Calculated properties

Within DFT-LDA, Ge3Si3N8 in Imm2 (+3% biaxial strain in the (001) plane, other dimensions held) is found to have a hole effective mass (harmonic mean over directions) of 0.758 mₑ, an energy relative to the unstrained structure of 30.47 meV/atom and a mean biaxial stress (tension positive) of 16.98 GPa.
Within DFT (PBEsol), Sn3GeSi2N8 in Pm (-0.75% biaxial strain in the (100) plane) (remark: doubtful) is found to have a hole effective mass (harmonic mean over directions) of 1.513 mₑ.